Simulation summary

1. rhombohedral strontium cadmium bismuth hydride (SrCdBiH) (R-3m, no. 166): GGA-PBEsol density 6.72 g/cm3, Fermi-level density of states 0.00 per eV per atom
2. Li2RhP2 (P4/mbm): r²SCAN net magnetization 0.00 μB per atom